formula & symmetry & case & theory & remark & result \\
\hline
trigonal SrAu2Ga2Sn & #164 & (11-20) facet, 6.8 Å slab & DFT-HSE06 & - & density of electronic states g(E) within roughly 0.2 eV on either side of the Fermi level 0.300 states/eV per atom \\
kyanite (Al2SiO5) & P-1 & Ru substituting for Al (site 1 of 4), 1 in 8 & vdW-DF2 & doubtful: it includes the strain energy of another functional's geometry & substitution energy E_sub 6.94 eV \\
Pb8Se3Te5 & Pmm2 & neutral Pb vacancy (site 2 of 6), 32-atom cell, from the pure elements & DFT-r2SCAN & - & defect formation enthalpy ΔH_f 2.19 eV \\
Mo4GaGeC2 & P-6m2 & (11-20) surface, 6.2 Å film & DFT (LDA) & - & density of electronic states g(E) within roughly 0.2 eV on either side of the Fermi level 0.758 states/eV per atom \\
monoclinic CuCdAlS3 & #8 & neutral point defect Al_Cu, 36-site supercell, all Δμ = 0 relative to the elemental phases & DFT-PBEsol & - & defect formation enthalpy ΔH_f 1.87 eV \\
tetragonal TmVO4 & #141 & (100) facet, 3.5 Å slab & DFT-PBEsol & - & ionization potential 6.39 eV \\
triclinic RaGa2SiSe6 & #1 & - & DFT-r2SCAN & - & a 6.532 angstrom; lattice constant b 6.608 angstrom; c lattice constant 6.747 angstrom \\
tetragonal CeOBiS2 & #129 & - & vdW-DF2 & - & density of electronic states g(E) within roughly 0.2 eV on either side of the Fermi level 1.661 states/eV per atom; spin polarisation near the Fermi level 83.87 %; largest on-site spin moment 0.694 Bohr magnetons \\
Ca2Zn2SiGe & P-6m2 & (11-20) surface, 6.3 Å film & DFT-HSE06 & - & density of electronic states g(E) within roughly 0.2 eV on either side of the Fermi level 0.212 states/eV per atom \\
monoclinic KGdPdO3 & #12 & (100) facet, 6.3 Å slab & PET-OMat-S (machine-learned potential) & - & specific surface energy 0.58 J m-2 \\
In2GaSb3 & C2/m & (110) surface, 8.6 Å film & DFT-HSE06 & doubtful: it includes the strain energy of another functional's geometry & specific surface energy 0.43 J m-2 \\
hexagonal La5Pb3C & #193 & point defect P_C, 1-in-4 replacement & DFT-PBEsol & - & substitution energy E_sub -2.95 eV \\
tetragonal WMo7 & #123 & neutral point defect Vac_W, periodic cell with 32 atoms & DFT-r2SCAN & doubtful & density of electronic states g(E) within roughly 0.4 eV on either side of the Fermi level 0.568 states/eV per atom \\
trigonal Ba3Fe2InO9 & #164 & neutral point defect Vac_Ba (site 1 of 2), periodic cell with 30 atoms & DFT-r2SCAN & - & density of electronic states g(E) within roughly 0.4 eV on either side of the Fermi level 0.249 states/eV per atom; net spin magnetisation per cell 14.72 Bohr magnetons; largest on-site spin moment 3.004 Bohr magnetons \\
triclinic In3AlAs2Sb2 & #1 & neutral point defect Vac_In (site 1 of 3), 32-site supercell, all Δμ = 0 relative to the elemental phases & PBEsol+D3 & doubtful: it includes the strain energy of another functional's geometry & defect formation enthalpy ΔH_f 2.47 eV \\
CrRh7 & Fm-3m & Mn substituting for Cr, 1 in 4 & BEEF-vdW & doubtful & net spin magnetisation per cell 8.862 Bohr magnetons \\
monoclinic Ru2Ir3Co2 & #12 & (100) facet, 8.7 Å slab & vdW-DF-cx & doubtful: it includes the strain energy of another functional's geometry & specific surface energy 3.22 J m-2 \\
tetragonal In3GaSb4 & #115 & neutral point defect Sb_i, periodic cell with 32 atoms & DFT-HSE06 & - & theoretical energy separation between the highest filled and lowest empty states 0.000 eV \\
monoclinic InAl2Sb3 & #5 & - & DFT-PBEsol & - & mean atomic volume 30.9 Å³ per atom \\
monoclinic Hf6P3SeS5 & #8 & - & rev-vdW-DF2 & - & ΔH_f -1.51 eV per atom \\
monoclinic Fe3Sn4 & #12 & - & DFT (LDA) & - & density of electronic states g(E) within roughly 0.4 eV on either side of the Fermi level 0.771 states/eV per atom; largest on-site spin moment 1.887 Bohr magnetons \\
rhombohedral SrMg2Au4Al & #166 & neutral point defect Al_i, periodic cell with 32 atoms & HSE12s & - & density of electronic states g(E) within roughly 0.4 eV on either side of the Fermi level 0.300 states/eV per atom \\
tetragonal BeCd3S4 & #121 & (100) facet, 11.2 Å slab & DFT-r2SCAN & - & ionization potential 6.38 eV \\
ferroelectric alpha-K2ZnBr4 & - & neutral point defect Vac_K (site 2 of 2), 28-site supercell, all Δμ = 0 relative to the elemental phases & DFT-PBEsol & - & defect formation enthalpy ΔH_f 4.60 eV \\